[r²SCAN+rVV10] AlInP₂(100) [P4̄m2] [zincblende (110)]/As₂Te₃(201) [C2/m]: ideal work of separation = 0.292 J/m2, shortest film–substrate distance = 2.47 angstrom, interfacial dipole shift = 0.486 eV
[r²SCAN+rVV10] Ba₃P₂O₈(0001) [R3̄m]/CdTe(100) [F4̄3m], lattice match 3: ideal work of separation = 0.374 J/m2, shortest film–substrate distance = 2.26 angstrom, interfacial dipole shift = -1.76 eV